[r²SCAN+rVV10] bare Mo(110), O atom (bonded to C, and to 2 Mo of the surface) of intact adsorbed HCOOH, coverage 0.89 per nm²: bond length O-C = 1.41 Å, shortest bond length O-Mo (to the surface) = 2.13 Å, longest bond length O-Mo (to the surface) = 2.16 Å, height above the adsorbate-free surface's top heavy atom = 1.6 Å
[r²SCAN+rVV10] CH₃-functionalized a-SiO₂ with 4.1 Si-CH₃ sites per nm², O atom (in a molecule with no bond to the surface; bonded to C and Si; one of 3 alike) of intact adsorbed (3-aminopropyl)triethoxysilane, θ = 0.69 nm⁻² (remark: one small patch, and a learned potential made the glass): bond length O-C = 1.42 Å, bond length O-Si = 1.63 Å, height above the adsorbate-free surface's top heavy atom = 2.0 Å
[r²SCAN+rVV10] unpassivated silicon (100) in the p(2×2) tilted-dimer structure, O atom (bonded to C and Si, and to Si of the surface) of intact adsorbed SiMe3(OMe), θ = 0.85 nm⁻² (remark: at best metastable, as a reacted form is lower): bond length O-C = 1.47 Å, bond length O-Si = 1.76 Å, bond length O-Si (to the surface) = 1.86 Å, height above the adsorbate-free surface's top heavy atom = 1.3 Å
[r²SCAN+rVV10] a-Al₂O₃ functionalized with OH at 7.2 groups/nm², O atom (in CHO2; bonded to C; accepting an H bond from O) of reacted HCOOH (split into CHO2 (on Al) and H (on O)), θ = 0.90 nm⁻² (remark: one small patch, and a learned potential made the glass; the surface is metastable, as it has a lower form; other products may be lower): bond length O-C = 1.24 Å, hydrogen-bond length from H to its acceptor (accepted from O) = 1.42 Å, height above the adsorbate-free surface's top heavy atom = 1.3 Å
[r²SCAN+rVV10] β-Si3N4(0001) with 6.0 NH2 and 6.0 NH per nm², O atom (in C6O6W; bonded to C, and to Si of the surface) of reacted W(CO)6 (turned into C6H2NO6W (with NH2 from the slab, on Si)), coverage 0.67 per nm² (remark: other products may be lower): bond length O-C = 1.32 Å, bond length O-Si (to the surface) = 1.71 Å, height above the adsorbate-free surface's top heavy atom = -0.1 Å
[r²SCAN+rVV10] bare CoSi₂(111) slab whose topmost trilayer is Si–Co–Si, O atom (bonded to C, and to Si of the surface) of intact adsorbed CF3COOH, θ = 0.91 nm⁻² (remark: at best metastable, as a reacted form is lower): bond length O-C = 1.36 Å, bond length O-Si (to the surface) = 1.73 Å, height above the adsorbate-free surface's top heavy atom = 1.4 Å
[r²SCAN+rVV10] bare Ru(0001), O atom (bonded to C, and to Ru of the surface; one of 2 alike) of intact adsorbed RuCpEt(CO)2, coverage 0.99 per nm² (remark: at best metastable, as a reacted form is lower): bond length O-C = 1.25 Å, bond length O-Ru (to the surface) = 2.13 Å, height above the adsorbate-free surface's top heavy atom = 2.1 Å
[RPBE at r²SCAN's lattice] 4H-carborundum [P6₃mc], (C_{Si} + Oᵢ) complex, 4H structure, charge state 0, defect point group C1: bond length O-C (at the defect) = 1.419 Å, bond length C-C (the shortest at the defect) = 1.558 Å